First-principles data

LAK gives C6Si3Ta2W [P3m1] a DOS within ~0.4 eV of E_F of 0.226 states/eV per atom. DFT-HSE06 gives IrMn [P4/mmm] (+1.5% biaxial strain in the (001) plane) a calculated E_gap of 0.00 eV. r²SCAN+SOC predicts that SnTi3 [Pm-3m] (+0.8% biaxial strain in the (001) plane) (remark: doubtful: the average over energy may be far from the value at the Fermi level itself, and can even change the other way) has a DOS within ~0.2 eV of E_F of 1.224 states/eV per atom. DFT-PBEsol predicts that rock-salt CsCl [Fm-3m] has a total (electronic + ionic) dielectric constant of 6.0. As measured, CsCl (Pm-3m) has a static permittivity of 7.2 (table mostly at 300 K). PET-OMat-S+D3(BJ) (machine-learned potential) gives AgCdCuSe2SiTe2 [Ama2] a formation energy of -0.18 eV/atom. HSEsol gives CTe2 [P-3m1] a calculated E_gap of 0.00 eV. PET-OMat-S (machine-learned potential) gives Sr2AgAuBi2 [P-4m2] (-2% uniaxial strain along [100]) an energy relative to the unstrained structure of 1.839 meV atom⁻¹ and an applied uniaxial stress (σ > 0 for tension) of -0.979 GPa. DFT-r2SCAN predicts that Li2CN2 (lithium cyanamide) [I4/mmm] (-1% biaxial strain in the (001) plane) has a m_e* of 0.72 mₑ. vdW-DF-cx gives MgSnN2 [Cm] (remark: doubtful: it includes the strain energy of another functional's geometry) a formation energy of -0.52 eV/atom. TPSS gives AgCr4Se8Zn [F-43m] a total magnetic moment per atom of 0.80 Bohr magnetons per atom. GW (G₀W₀@r²SCAN) gives TlPbCl3 (thallium lead trichloride) [Pnma] a calculated E_gap of 4.15 eV. DFT-PBEsol gives HgSeTeZn [P3m1] a formation energy of -0.29 eV/atom.